Calculated properties

dissociation of IrCl(CO)<sub>3</sub>⁺ into IrCl(CO)<sub>2</sub>⁺ and CO in the gas phase
functional: ωB97M-V//ωB97X-D3(BJ)
remark: not checked against measurements
fragmentation energy at 0 K: 1.83 eV

a free-standing (001) film of 6 cation layers cut from polar orthorhombic (Pca21) Hf0.5Zr0.5O2, polar axis c, Hf and Zr in alternate planes, 1×2 cell, with 2 × (OH⁻ added on the positive face and H⁺ added on the negative face), doped with 2 N for O and 1 O vacancy per 53 Å² cell, dopants in the outermost cation layer at the polarization's negative face
functional: r2SCAN+rVV10
remark: not checked against measurements; includes a lasting rearrangement of the host
separation of the closest N–V_O pair: 4.09 Å
closest N···N contact distance: 3.31 Å
shortest distance from O vacancy to N: 2.37 Å
average change in bond vectors far from the dopants: 0.01 Å

the 180° domain wall on (11-20) in wurtzite GaP, the armchair inversion boundary, at +3% biaxial strain across the polar axis
functional: r2SCAN
remark: not checked against measurements
domain wall energy density: 231.6 mJ/m²
Peierls barrier of the domain wall per unit area: 263.4 mJ/m²
polarization difference across the domain wall: 178.7 μC/cm2

Y-doped polar orthorhombic Hf<sub>0.5</sub>Zr<sub>0.5</sub>O<sub>2</sub> (Pca2₁) with Y on 6.25% of cation sites and charge-compensating vacancies on 1.56% of O sites, (001) thin film, in-plane biaxial strain 0%, one Hf<sub>15</sub>Zr<sub>15</sub>Y<sub>2</sub>O<sub>63</sub> quasirandom supercell, homogeneous ferroelectric switching along the Pbcm path in which O²⁻ penetrates the cation planes
functional: r2SCAN+rVV10
saddle-point volume per cation site: 33.15 Å^3
calculated bandgap energy (at the transition state): 3.9 eV

Mo(CH<sub>2</sub>CHCCH<sub>2</sub>)_ads → Mo_ads + CH<sub>2</sub>CHCCH<sub>2</sub>_ads on molybdenum (110)
functional: r2SCAN+rVV10//rev-vdW-DF2
remark: this method puts whole depositions too far uphill; a bond is so stretched that an adsorbate may be little more than its pieces
ΔE<sub>r</sub> (each adsorbed species calculated separately): -0.37 eV

a-Al<sub>2</sub>O<sub>3</sub>/a-In<sub>3</sub>GaZn<sub>2</sub>O<sub>8</sub> interface with a nearby oxygen vacancy, 5.2 Å into the amorphous Al2O3 from interface 1, total charge +2, reaction: H in the O vacancy + H on a nearby anion → the vacancy + H2
functional: r2SCAN
remark: one path at one site in one model; may include a change elsewhere in the stack; only H's modes are counted; not checked against measurements
ZPE correction to E<sub>a</sub>,fwd with ordinary hydrogen (protium): -0.134 eV
ΔZPE of the forward barrier for D: -0.095 eV
ΔE<sub>ZPE</sub>,rev (H): -0.019 eV
zero-point energy correction to the reverse barrier for deuterium: -0.014 eV
zero-point vibrational energy (ZPVE) correction to the energy of reaction, with H: -0.114 eV
reaction ZPE change, products minus reactants, with D: -0.081 eV

surface reaction Al(CH<sub>3</sub>)I<sub>2</sub>* → Al(CH<sub>3</sub>)I* + I* on the Al-terminated γ-TiAl(110) surface
functional: optB88-vdW//rev-vdW-DF2
remark: this method puts whole depositions too far uphill
ΔE<sub>r</sub> (each adsorbed species calculated separately): 0.02 eV

an isolated pair of neutral Ni and Zr atoms, lowest electronic state found, the interaction energy over the bare nuclei's repulsion
functional: scalar-relativistic r2SCAN
remark: not checked against measurements; r2SCAN's free Zr atom has a configuration that isn't the lowest in CCSD(T)
interatomic screening function at 0.9 Å separation: 0.00965
interatomic screening function at 1 Å separation: 0.00637
interatomic screening function at 1.1 Å separation: 0.00419
interatomic screening function at 1.2 Å separation: 0.00269
interatomic screening function at 1.3 Å separation: 0.00166
interatomic screening function at 1.4 Å separation: 0.000959

amorphous In-Ga-Zn oxide (In:Ga:Zn = 1:3:6), O atom (bonded to 2 Ga and 1 Zn; 2.87 Å from the defect) at an O vacancy holding one H (charge +1; as H on metal; the missing O was bonded to 1 In, 2 Ga and 1 Zn; nearest metals Ga at 1.8 Å, Zn at 1.9 Å, In at 2.6 Å, Ga at 2.9 Å and Ga at 3.3 Å)
functional: r2SCAN
remark: not checked against measurements; a learned potential made the glass; includes a lasting rearrangement of the glass; without the cell's charged background, about 0.2 eV higher per unit of positive charge; with the core hole its sign may differ
O 1s BE shift (initial state only) vs. mean O BE of the defect-free film: -0.09 eV
initial-state O 1s core-level binding energy shift relative to the same atom in the defect-free structure: -0.01 eV

helium–oxygen neutral-atom pair in isolation, lowest-energy state found, with respect to the isolated atoms
functional: scalar-relativistic PBE0
remark: not checked against measurements
interaction energy at a separation of 1.2 Å: 2.489 eV
interaction energy at a separation of 1.3 Å: 2.210 eV
interaction energy at a separation of 1.4 Å: 1.499 eV
interaction energy at a separation of 1.5 Å: 1.010 eV
interaction energy at a separation of 1.6 Å: 0.675 eV
interaction energy at a separation of 1.8 Å: 0.293 eV

the gas-phase oxidative addition IrCp(CO) + HI → IrHCpI(CO)
functional: ωB97X-D3(BJ)
product I-H distance for the bond that was broken: 2.88 Å
MBO of the broken I–H bond in the product: 0.03
d(Ir–I) of the new bond in the product: 2.62 Å
BO_Mayer(Ir–I) of the new bond in the product: 0.79
d(Ir–H) of the new bond in the product: 1.58 Å
BO_Mayer(Ir–H) of the new bond in the product: 0.86

aqueous Ge(OH)3-SiH3, before any attack on the bond shown by the dash
functional: ωB97M-V/SMD//B3LYP-D4
Wiberg bond order (WBO) of the germanium–silicon bond to the leaving group: 0.90
partial charge on the central Ge from IAO population analysis: 1.35 e
intrinsic atomic orbital (IAO) charge of the departing silicon: 0.41 e
HOMO energy: -10.209 eV
LUMO energy level (E<sub>LUMO</sub>, potentially a diffuse state): 0.716 eV

one F atom replacing one O atom in amorphous In-Zn oxide (In:Zn atomic ratio 1:2), 4-fold O site, pre-defect distances 1.95/2.03 Å to Zn and 2.12/2.51 Å to In
functional: HSE06 (relaxed in HSE06)
remark: a learned potential made the glass; not checked against measurements; one site in one model
trap depth E<sub>c</sub> − E<sub>t</sub> (+/−): -0.92 eV

otherwise clean GaN(11-20), reaction OH* → O* + H* (decomposition of an adsorbed fragment; the group's H moves to a surface N atom that is three or more bonds from its site, and its O atom bonds to a surface Ga atom that is two bonds from its site) at two bonded surface atoms (Ga-OH and N-H), in-plane supercell area of 1.14 nm²
functional: r2SCAN+rVV10
surface-normal dipole of the simulation cell at the TS minus that of the surface before reaction (positive outwards): 0.00 e Å
change in the cell's outward dipole (with the products adsorbed, from the surface before the step): 0.04 e Å

a-InGaZnO (In:Ga:Zn = 2:2:1), Ga atom (bonded to 5 O at 1.89 to 2.00 Å), quenched, defect-free, sample ID 2
functional: LAK on r2SCAN geometries
remark: such values missed their lab check; a learned potential made the glass
nuclear quadrupole coupling constant C_Q of ⁷¹Ga: 8.3 MHz

amorphous Si<sub>2</sub>N<sub>2</sub>O surface model with NH<sub>2</sub>, OH and NH groups at respective areal densities of 1.7, 3.4 and 3.4 nm⁻², reaction N-H* + GeCl4 → N-GeCl3* + HCl, A = 1.18 nm² per cell
functional: ωB97M-V//r2SCAN+rVV10
remark: r2SCAN+rVV10 missed its lab check on barriers; its edge-sharing tetrahedra may be unusually reactive; one patch of a glass that a learned potential made; the slab has a lower form
transition-state energy relative to the separated reactants: 0.06 eV

H penetration into Rh(100), 1.7 H/nm², most stable surface site → most stable subsurface site within the top 2.15 Å
functional: r2SCAN+rVV10 on rescaled rev-vdW-DF2 geometries
overall activation energy (no ZPE): 1.24 eV

*AlH<sub>2</sub>Cl → *AlHCl + *H on the Al/Rh-terminated RhAl(110) facet
functional: RPBE//rev-vdW-DF2
remark: this method puts whole depositions too far uphill; a bond is so stretched that an adsorbate may be little more than its pieces
ΔE<sub>r</sub> (each adsorbed species calculated separately): -0.15 eV

the gas-phase dissociative electron attachment e⁻ + WO2(NH2)2 → WO(NH2)2 + O⁻
functional: CCSD(T)//ωB97X-D3(BJ)
remark: not checked against measurements
E<sub>th</sub> (thermochemical, 0 K): 5.76 eV

the asymmetric 41.0° grain boundary (1 -11 7)/(3 -3 1) (Σ57) in L12 Al3Sc
functional: r2SCAN
V<sub>exc</sub> per unit area: 0.47 Å
minimum Al-Al internuclear distance: 2.49 Å
nearest-neighbor Al-Sc distance (shortest): 2.69 Å
minimum Sc-Sc internuclear distance: 3.07 Å

elementary step CH<sub>3</sub>CH<sub>2</sub>C(O)CHCHCHCH* + O* → CH<sub>3</sub>CH<sub>2</sub>C(O)CHCHCHC* + OH* on Ru(0001)
functional: optB88-vdW//rev-vdW-DF2
remark: the same calculation in rev-vdW-DF2 missed its lab check
E<sub>a</sub> relative to separately adsorbed reactants: 1.52 eV

4H-carborundum (space group P6<sub>3</sub>mc), vacant Si site (Va<sub>Si</sub>), 4H polytype, charge -1, spin 3/2, on the hexagonal site of Si, about C3v symmetry, nucleus: C with 3 Si at 1.83 Å, with the most spin, mean of 4 alike
functional: HSE06
isotropic ¹³C hyperfine coupling constant: 45.3 MHz
¹³C anisotropic hyperfine parameter b (A∥ = a + 2b): 17.4 MHz
Voronoi spin population of the atom: 0.603 electrons
net s-electron spin within the atom's projector augmented-wave sphere: 0.029 electrons
site-projected net spin of p character (PAW sphere): 0.301 electrons

elemental silicon-I, Zn–vacancy complex (Zn<sub>Si</sub>–Va<sub>Si</sub>), charge -2, spin 1, about C3v symmetry, nucleus: Si with 4 Si at 2.36 to 2.37 Å, 3.99 Å from the atom with the most spin, mean of 3 alike
functional: r2SCAN on HSE06 geometries
Voronoi spin population of the atom: 0.024 electrons

the gas-phase dissociative ionization e⁻ + BOCl → BO⁺ + Cl + 2 e⁻
functional: PBE0-D3(BJ)//ωB97X-D3(BJ)
remark: not checked against measurements
E<sub>th</sub> (thermochemical, 0 K): 18.39 eV